We ran DFT-HSE06 on Al0.75Sc0.25N (wurtzite), Zr content 6.25% of cation sites, compensating cation vacancies 2.08% of cation sites (stress-free, Al32Sc12Zr3N48 SQS supercell, one configuration) and found that its static dielectric tensor component ε_11 = ε_22 at constant strain (3 ∥ c) is 9.45 and its static dielectric tensor component ε_33 at fixed strain is 15.01.
When wurtzite AlN with Ca on 16.7% of the cation sites and Zr on 16.7% of the cation sites ((0001) film at +2% biaxial strain, one quasi-random Al32Ca8Zr8N48 cell) is calculated with DFT-r2SCAN (remark: not checked against measurements), the static dielectric tensor component ε_11 = ε_22 at constant strain (3 ∥ c) is 10.60 and the static dielectric tensor component ε_33 at fixed strain is 14.16.
When Ca-doped wurtzite ZnO with Ca on 8.33% of cation sites ((0001) layer biaxially strained by -2%, one Zn44Ca4O48 quasirandom cell, no configurational averaging) is calculated with DFT-PBEsol (remark: not checked against measurements), the static dielectric tensor component ε_11 = ε_22 at constant strain (3 ∥ c) is 9.30 and the static dielectric tensor component ε_33 at fixed strain is 10.15.
When calcium- and titanium-codoped wurtzite AlN, with 8.33% and 8.33% of cation sites occupied, respectively ((0001) layer biaxially strained by +2%, one Al40Ca4Ti4N48 quasirandom cell, no configurational averaging) is calculated with r2SCAN+rVV10 (remark: not checked against measurements), the static dielectric tensor component ε_11 = ε_22 at constant strain (3 ∥ c) is 9.39 and the static dielectric tensor component ε_33 at fixed strain is 11.89.
We ran DFT-r2SCAN on Sc-doped wurtzite GaN (33.3% of cations replaced), dopants in full columns along [0001] (unstrained Ga32Sc16N48 supercell) (remark: not checked against measurements) and found that its static dielectric tensor component ε_11 = ε_22 at constant strain (3 ∥ c) is 10.76 and its static dielectric tensor component ε_33 at fixed strain is 12.73.
When wurtzite Al0.75Sc0.25N with Si on 4.17% of the cation sites and C on 4.17% of the anion sites (stress-free, Al34Sc12Si2C2N46 SQS supercell, one configuration) is calculated with DFT-HSE06, the static dielectric tensor component ε_11 = ε_22 at constant strain (3 ∥ c) is 9.09 and the static dielectric tensor component ε_33 at fixed strain is 12.40.
When zinc- and hafnium-codoped wurtzite GaN, with 8.33% and 8.33% of cation sites occupied, respectively ((0001) layer biaxially strained by 0%, one Ga40Zn4Hf4N48 quasirandom cell, no configurational averaging) is calculated with DFT-PBEsol (remark: not checked against measurements), the static dielectric tensor component ε_11 = ε_22 at constant strain (3 ∥ c) is 10.75 and the static dielectric tensor component ε_33 at fixed strain is 13.17.
We ran DFT-r2SCAN on Y-doped wurtzite GaN with Y on 33.3% of cation sites ((0001) layer biaxially strained by +2%, one Ga32Y16N48 quasirandom cell, no configurational averaging) (remark: not checked against measurements) and found that its static dielectric tensor component ε_11 = ε_22 at constant strain (3 ∥ c) is 12.33 and its static dielectric tensor component ε_33 at fixed strain is 16.66.
When wurtzite GaN with Lu on 33.3% of the cation sites ((0001) film at 0% biaxial strain, one quasi-random Ga32Lu16N48 cell) is calculated with r2SCAN+rVV10 (remark: not checked against measurements), the static dielectric tensor component ε_11 = ε_22 at constant strain (3 ∥ c) is 10.44 and the static dielectric tensor component ε_33 at fixed strain is 12.94.
We ran DFT-PBEsol on magnesium- and vanadium-codoped wurtzite AlN, with 25% and 12.5% of cation sites occupied, respectively (stress-free, Al30Mg12V6N48 SQS supercell, one configuration) (remark: the gap is narrow, which makes responses unsure) and found that its static dielectric tensor component ε_11 = ε_22 at constant strain (3 ∥ c) is 10.90 and its static dielectric tensor component ε_33 at fixed strain is 14.11.
When wurtzite GaN with Li on 8.33% of the cation sites and Hf on 16.7% of the cation sites (stress-free, one quasi-random Ga36Hf8Li4N48 cell) is calculated with DFT-PBEsol (remark: not checked against measurements), the static dielectric tensor component ε_11 = ε_22 at constant strain (3 ∥ c) is 11.04 and the static dielectric tensor component ε_33 at fixed strain is 13.08.
We ran r2SCAN+rVV10 on wurtzite Al0.67Sc0.33N with oxygen substituted on 12.5% of anion sites and a compensating cation-vacancy concentration of 4.17% of cation sites (stress-free, Al30Sc16N42O6 SQS supercell, one configuration) and found that its static dielectric tensor component ε_11 = ε_22 at constant strain (3 ∥ c) is 9.06 and its static dielectric tensor component ε_33 at fixed strain is 12.97.
When Al0.75Sc0.25N (wurtzite), Zr content 6.25% of cation sites, compensating cation vacancies 2.08% of cation sites ((0001) layer biaxially strained by +1%, one Al32Sc12Zr3N48 quasirandom cell, no configurational averaging) is calculated with DFT (LDA) (remark: not checked against measurements), the static dielectric tensor component ε_11 = ε_22 at constant strain (3 ∥ c) is 10.16 and the static dielectric tensor component ε_33 at fixed strain is 16.99.
When beryllium- and hafnium-codoped wurtzite AlN, with 8.33% and 8.33% of cation sites occupied, respectively (stress-free, Al40Be4Hf4N48 SQS supercell, one configuration) is calculated with DFT (LDA), the static dielectric tensor component ε_11 = ε_22 at constant strain (3 ∥ c) is 9.01 and the static dielectric tensor component ε_33 at fixed strain is 12.80.
We ran DFT-r2SCAN on calcium- and tantalum-codoped wurtzite GaN, with 8.33% and 4.17% of cation sites occupied, respectively (stress-free, Ga42Ca4Ta2N48 SQS supercell, one configuration) (remark: not checked against measurements) and found that its static dielectric tensor component ε_11 = ε_22 at constant strain (3 ∥ c) is 10.29 and its static dielectric tensor component ε_33 at fixed strain is 11.45.
We ran DFT-PBEsol on zinc- and hafnium-codoped wurtzite AlN, with 16.7% and 16.7% of cation sites occupied, respectively ((0001) layer biaxially strained by -3%, one Al32Zn8Hf8N48 quasirandom cell, no configurational averaging) (remark: not checked against measurements) and found that its static dielectric tensor component ε_11 = ε_22 at constant strain (3 ∥ c) is 9.92 and its static dielectric tensor component ε_33 at fixed strain is 12.26.
When magnesium- and titanium-codoped wurtzite GaN, with 8.33% and 8.33% of cation sites occupied, respectively ((0001) layer biaxially strained by 0%, one Ga40Mg4Ti4N48 quasirandom cell, no configurational averaging) is calculated with DFT-r2SCAN (remark: not checked against measurements), the static dielectric tensor component ε_11 = ε_22 at constant strain (3 ∥ c) is 10.28 and the static dielectric tensor component ε_33 at fixed strain is 11.97.
We ran DFT-PBEsol on Sc-doped wurtzite GaN with Sc on 8.33% of cation sites ((0001) layer biaxially strained by +3%, one Ga44Sc4N48 quasirandom cell, no configurational averaging) (remark: not checked against measurements) and found that its static dielectric tensor component ε_11 = ε_22 at constant strain (3 ∥ c) is 11.44 and its static dielectric tensor component ε_33 at fixed strain is 12.62.
When zinc- and zirconium-codoped wurtzite GaN, with 4.17% and 4.17% of cation sites occupied, respectively (stress-free, Ga44Zn2Zr2N48 SQS supercell, one configuration) is calculated with r2SCAN+rVV10 (remark: not checked against measurements), the static dielectric tensor component ε_11 = ε_22 at constant strain (3 ∥ c) is 9.94 and the static dielectric tensor component ε_33 at fixed strain is 11.23.
We ran DFT-r2SCAN on wurtzite Zn0.67Mg0.33O:Na (4.17% of cation sites) with compensating O vacancies (2.08% of O sites) (stress-free, Zn30Mg16Na2O47 SQS supercell, one configuration) (remark: not checked against measurements) and found that its static dielectric tensor component ε_11 = ε_22 at constant strain (3 ∥ c) is 7.16 and its static dielectric tensor component ε_33 at fixed strain is 8.45.
When wurtzite AlN with In on 16.7% of the cation sites ((0001) film at -2% biaxial strain, one quasi-random Al40In8N48 cell) is calculated with DFT-PBEsol (remark: not checked against measurements), the static dielectric tensor component ε_11 = ε_22 at constant strain (3 ∥ c) is 8.62 and the static dielectric tensor component ε_33 at fixed strain is 10.03.
When Gd-doped wurtzite AlN with Gd on 16.7% of cation sites ((0001) layer biaxially strained by 0%, one Al40Gd8N48 quasirandom cell, no configurational averaging) is calculated with r2SCAN+rVV10 (remark: not checked against measurements), the static dielectric tensor component ε_11 = ε_22 at constant strain (3 ∥ c) is 9.41 and the static dielectric tensor component ε_33 at fixed strain is 11.41.
When Er-doped wurtzite GaN with Er on 8.33% of cation sites (stress-free, Ga44Er4N48 SQS supercell, one configuration) is calculated with DFT (LDA) (remark: not checked against measurements), the static dielectric tensor component ε_11 = ε_22 at constant strain (3 ∥ c) is 10.16 and the static dielectric tensor component ε_33 at fixed strain is 11.54.
We ran DFT (LDA) on wurtzite Ga0.75Sc0.25N with La on 8.33% of the cation sites (stress-free, one quasi-random Ga32Sc12La4N48 cell) (remark: not checked against measurements) and found that its static dielectric tensor component ε_11 = ε_22 at constant strain (3 ∥ c) is 12.33 and its static dielectric tensor component ε_33 at fixed strain is 15.80.
We ran DFT-PBEsol on wurtzite ZnO with Mg on 16.7% of the cation sites ((0001) film at +1% biaxial strain, one quasi-random Zn40Mg8O48 cell) (remark: not checked against measurements) and found that its static dielectric tensor component ε_11 = ε_22 at constant strain (3 ∥ c) is 9.02 and its static dielectric tensor component ε_33 at fixed strain is 10.08.
We ran r2SCAN+rVV10 on wurtzite AlN with Ge on 18.8% of the cation sites and compensating vacancies on 6.25% of the cation sites (stress-free, one quasi-random Al36Ge9N48 cell) and found that its static dielectric tensor component ε_11 = ε_22 at constant strain (3 ∥ c) is 8.21 and its static dielectric tensor component ε_33 at fixed strain is 10.08.
We ran DFT (LDA) on wurtzite AlN with Sc on 25% of the cation sites, with the dopants filling whole columns along c (stress-free, Al36Sc12N48 cell) and found that its static dielectric tensor component ε_11 = ε_22 at constant strain (3 ∥ c) is 9.44 and its static dielectric tensor component ε_33 at fixed strain is 12.29.
When Y-doped wurtzite GaN with Y on 8.33% of cation sites ((0001) layer biaxially strained by -1%, one Ga44Y4N48 quasirandom cell, no configurational averaging) is calculated with r2SCAN+rVV10 (remark: not checked against measurements), the static dielectric tensor component ε_11 = ε_22 at constant strain (3 ∥ c) is 9.88 and the static dielectric tensor component ε_33 at fixed strain is 11.34.
We ran DFT-HSE06 on magnesium- and zirconium-codoped wurtzite Al0.75Sc0.25N, with 8.33% and 8.33% of cation sites occupied, respectively (stress-free, Al28Sc12Zr4Mg4N48 SQS supercell, one configuration) and found that its static dielectric tensor component ε_11 = ε_22 at constant strain (3 ∥ c) is 9.53 and its static dielectric tensor component ε_33 at fixed strain is 13.98.
When magnesium- and tantalum-codoped wurtzite AlN, with 8.33% and 4.17% of cation sites occupied, respectively (stress-free, Al42Mg4Ta2N48 SQS supercell, one configuration) is calculated with DFT-HSE06, the static dielectric tensor component ε_11 = ε_22 at constant strain (3 ∥ c) is 8.08 and the static dielectric tensor component ε_33 at fixed strain is 9.80.
When GaN (wurtzite), Hf content 6.25% of cation sites, compensating cation vacancies 2.08% of cation sites (stress-free, Ga44Hf3N48 SQS supercell, one configuration) is calculated with DFT-PBEsol (remark: not checked against measurements), the static dielectric tensor component ε_11 = ε_22 at constant strain (3 ∥ c) is 10.56 and the static dielectric tensor component ε_33 at fixed strain is 12.00.
When magnesium- and silicon-codoped wurtzite Al0.75Sc0.25N, with 4.17% and 4.17% of cation sites occupied, respectively (stress-free, Al32Sc12Si2Mg2N48 SQS supercell, one configuration) is calculated with DFT (LDA), the static dielectric tensor component ε_11 = ε_22 at constant strain (3 ∥ c) is 9.48 and the static dielectric tensor component ε_33 at fixed strain is 12.79.